First-principles data

According to SevenNet-l3i5 (machine-learned potential), the (100) surface of Pd4Au3In2 in C2/m (8.3 Å film) has a surface energy of 1.10 J m-2.
At the SOGGA level, a (110)-oriented CsClF surface in I4/mmm (12.0-Å-thick slab) (remark: doubtful: it includes the strain energy of another functional's geometry) shows a surface energy of 0.10 J m-2.
According to PBEsol, a (110)-oriented MoHfSi4 surface in P4/mmm (9.1-Å-thick slab) has a surface energy of 1.98 J m-2.
At the HSE06 level, the (110) surface of Sn2OFBr in Cmme (10.3 Å film) shows a surface energy of 0.08 J m-2.
At the LDA level, a (100)-oriented UAsTe surface in P4/nmm (4.1-Å-thick slab) shows a surface energy of 0.92 J m-2.
According to PBEsol, a (100)-oriented PdLaMgSi2 surface in I-4m2 (6.3-Å-thick slab) has a surface energy of 1.54 J m-2.
According to SevenNet-l3i5 (machine-learned potential), a (10-11)-oriented Mn6YGe6 surface in P6/mmm (11.6-Å-thick slab) has a surface energy of 1.29 J m-2.
At the MACE-MPA-0 (machine-learned potential) level, a (110)-oriented FeVTa2 surface in Fm-3m (4.3-Å-thick slab) shows a surface energy of 2.24 J m-2.
At the PBEsol level, the (101) surface of AcZnAsO in P4/nmm (3.8 Å film) shows a surface energy of 0.75 J m-2.
At the SevenNet-0 (machine-learned potential) level, a (001)-oriented Ni7Co4Fe surface in P-1 (18.0-Å-thick slab) shows a surface energy of 1.66 J m-2.
According to HSE06, the (101) surface of La4YGa5 in P4/mmm (7.2 Å film) (remark: doubtful: it includes the strain energy of another functional's geometry) has a surface energy of 1.08 J m-2.
At the HSE06 level, a (100)-oriented W2Nb surface in Cmmm (9.5-Å-thick slab) (remark: doubtful: it includes the strain energy of another functional's geometry) shows a surface energy of 3.95 J m-2.
At the PBEsol level, a (010)-oriented Hg2Cd3S2Te3 surface in Cm (8.8-Å-thick slab) shows a surface energy of 0.22 J m-2.
According to HSE06, a (100)-oriented Ag3BrI2 surface in Imm2 (11.3-Å-thick slab) (remark: doubtful: it includes the strain energy of another functional's geometry) has a surface energy of 0.11 J m-2.
According to HSE06, a (110)-oriented Cs5H4Br surface in C2/m (13.0-Å-thick slab) has a surface energy of 0.18 J m-2.
According to r²SCAN, a (10-10)-oriented Rh3ZrGe2 surface in P6_3/mmc (7.3-Å-thick slab) has a surface energy of 1.94 J m-2.
According to PBEsol, a (110)-oriented ZnNiCoGe surface in F-43m (4.0-Å-thick slab) has a surface energy of 1.38 J m-2.
At the HSE06 level, the (100) surface of Rh3CuGa4 in I4/mmm (8.0 Å film) (remark: doubtful: it includes the strain energy of another functional's geometry) shows a surface energy of 1.38 J m-2.
At the WC level, a (010)-oriented SnGaBa2As surface in P2_1/m (4.6-Å-thick slab) (remark: doubtful: it includes the strain energy of another functional's geometry) shows a surface energy of 0.63 J m-2.
At the LDA level, a (110)-oriented FeRbCs2F6 surface in Fm-3m (6.5-Å-thick slab) (remark: doubtful: it includes the strain energy of another functional's geometry) shows a surface energy of 0.35 J m-2.
According to LDA, a (100)-oriented ordered Hg0.5Zn0.5S surface in Pmn2_1 (9.8-Å-thick slab) (remark: doubtful: it includes the strain energy of another functional's geometry) has a surface energy of 0.52 J m-2.
At the SOGGA level, a (10-10)-oriented Zn4Sc3Si2 surface in P-62m (5.6-Å-thick slab) (remark: doubtful: it includes the strain energy of another functional's geometry) shows a surface energy of 1.88 J m-2.
According to r2SCAN+D3(BJ)-ATM+SOC, a (11-20)-oriented ordered AlP0.5Sb0.5 surface in R3m (6.2-Å-thick slab) (remark: doubtful: it includes the strain energy of another functional's geometry) has a surface energy of 0.83 J m-2.
At the PBEsol level, a (11-20)-oriented MgCN2 surface in R-3m (9.8-Å-thick slab) shows a surface energy of 0.73 J m-2.